Computed values

decomposition of surface-bound HCOOH to surface-bound CHOH and O on Ru(0001) with 2.9 coadsorbed CH2CHCH2 per nm², 1.02 nm² cell / RPBE//rev-vdW-DF2 (remark: any barrier to entering the layer is left out) / apparent activation energy relative to the gas-phase reactant: 1.06 eV